| Formula | Space group | System | Functional | Remark | Photoluminescence linewidth at 0 K for recombination of a conduction-band electron with the defect in charge state -1 [eV] | 0 K emission peak width (FWHM) for capture of a VBM hole by the -2 charge state [eV] |
|---|---|---|---|---|---|---|
| beta-Si3N4 | P63/m | Cr on Si's site, net spin 3 μB at charge -1 and 4 μB at charge -2 | HISS | such values missed their lab check | 0.60 | 0.61 |